{"compound": "sodium hexafluoroscandate", "space_group": "P2_1/c", "method": "HSE06 hybrid DFT", "calculated largest gap near EF [eV]": 9.322, "calculated electronic gap between occupied and empty levels [eV]": 9.322}
{"compound": "Bi2AcLi2K", "space_group": "P-3m1", "method": "rev-vdW-DF2", "calculated largest gap near EF [eV]": 0.603, "calculated electronic gap between occupied and empty levels [eV]": 0.603}
{"compound": "CsF2", "space_group": "I4/mmm", "system": "K substitutional on Cs, 1 out of 18", "method": "HSE06 hybrid DFT", "calculated largest gap near EF [eV]": 3.617, "calculated electronic gap between occupied and empty levels [eV]": 3.617}
{"compound": "CsNaC2", "space_group": "Pbcm", "system": "neutral C vacancy (5-fold site), 32-atom cell", "method": "DFT (PBEsol)", "remark": "doubtful: a label or description may not fit the structure that was computed", "calculated largest gap near EF [eV]": 0.668, "calculated electronic gap between occupied and empty levels [eV]": 0.536}
{"compound": "Zn4SSe3", "space_group": "P-43m", "system": "neutral S-site vacancy, supercell of 32 atoms", "method": "HSE06 hybrid DFT", "calculated largest gap near EF [eV]": 2.671, "calculated electronic gap between occupied and empty levels [eV]": 2.671}
{"compound": "Ga6InP7", "space_group": "R3m", "method": "HSE06 hybrid DFT", "calculated largest gap near EF [eV]": 1.986, "calculated electronic gap between occupied and empty levels [eV]": 1.986}
{"compound": "15R-carborundum", "system": "Ru substitutional on Si (site 2 of 5), 1 out of 20", "method": "OFR2", "remark": "doubtful", "calculated largest gap near EF [eV]": 0.519, "measured": "undoped SiC (15R, R3m): band gap = 3.0 eV (indirect)"}
{"compound": "BaGa2B2O7", "space_group": "Cmcm", "method": "HSE06 hybrid DFT", "calculated largest gap near EF [eV]": 5.991, "calculated electronic gap between occupied and empty levels [eV]": 5.991}
{"compound": "h-tungstic oxide", "space_group": "P6/mmm", "system": "Pt substitutional on W, with 11.1% platinum", "method": "HSE06 hybrid DFT", "calculated largest gap near EF [eV]": 0.580, "calculated electronic gap between occupied and empty levels [eV]": 0.000, "total spin magnetic moment of the cell [μ_B]": 2, "highest spin moment of any atom [μ_B]": 0.563, "measured": "WO3 (hexagonal, P6/mmm): optical gap = 3.17 eV (nanostructure, hydrothermal nanosheet film grown with 20% ethanol, UV-Vis Tauc plot)"}
{"compound": "Zn5Cd3S5Se3", "space_group": "Cm", "system": "Br substitutional on Se (next to 2 Cd and 2 Zn), 1 out of 6", "method": "DFT (PBEsol)", "calculated largest gap near EF [eV]": 0.964, "calculated electronic gap between occupied and empty levels [eV]": 0.000}
{"compound": "FrTe", "space_group": "Pbam", "method": "sX-LDA", "calculated largest gap near EF [eV]": 1.323, "calculated electronic gap between occupied and empty levels [eV]": 1.323}
{"compound": "Cd4GeSiO8", "space_group": "P2/m", "method": "GW (G₀W₀@r2SCAN)", "calculated largest gap near EF [eV]": 2.211, "calculated electronic gap between occupied and empty levels [eV]": 2.211}
{"compound": "Ga8Te5S3", "space_group": "P3m1", "system": "Se substituting for S (site 2 of 3), 1 in 9", "method": "HSE06+D3(BJ)", "calculated largest gap near EF [eV]": 0.799, "calculated electronic gap between occupied and empty levels [eV]": 0.799}
{"compound": "MoWSSe3", "space_group": "R3m", "system": "Cl substitutional on S, 1 out of 4", "method": "r2SCAN+D3(BJ)-ATM", "calculated largest gap near EF [eV]": 0.588, "calculated electronic gap between occupied and empty levels [eV]": 0.000}
{"compound": "HgCdC4N4Se4", "space_group": "P1", "system": "I substitutional on Se, 1 out of 8", "method": "DFT (PBEsol)", "remark": "doubtful: it relaxed to a cell whose proportions differ from the given one's by over 8%", "calculated largest gap near EF [eV]": 1.430, "calculated electronic gap between occupied and empty levels [eV]": 0.017}
{"compound": "SiO2", "space_group": "Ama2", "method": "HSE06 hybrid DFT", "calculated largest gap near EF [eV]": 7.471, "calculated electronic gap between occupied and empty levels [eV]": 7.471, "measured": "SiO2 (hexagonal, P3121): band gap = 8.9 eV (direct)"}